DFT (PBEsol) gives SrHgSn (P63mc) (+2% uniaxial strain along [0001]) a calculated band gap of 0.00 eV.

AM05+U predicts that Ge1 S1 Sc1 (P4/nmm, #129) has a calculated band gap of 0.00 eV.

SCAN predicts that Al2 Ir5 La1 (I4/mmm, #139) (at the lattice parameters of LaPt<sub>5</sub>Al<sub>2</sub>) has a calculated band gap of 0.00 eV.

HSEsol+SOC predicts that As2 B1 Ga2 In1 P2 (Cm, #8) has a calculated band gap of 1.01 eV.

DFT (PBEsol) gives CaBi2O6 (P-31m) a calculated band gap of 1.07 eV.

hybrid DFT (HSE06) gives Cl4 Cs1 K2 Tl1 (P2/m, #10) a calculated band gap of 5.10 eV.

r2SCAN+D3(BJ)-ATM gives discandium carbide (Sc<sub>2</sub>C) (I4<sub>1</sub>/amd, #141) a calculated band gap of 0.00 eV.

optB88-vdW predicts that ordered SnS<sub>0.4</sub>Te<sub>0.6</sub> (Cm, #8) (+1% (001) biaxial strain) has a calculated band gap of 0.00 eV.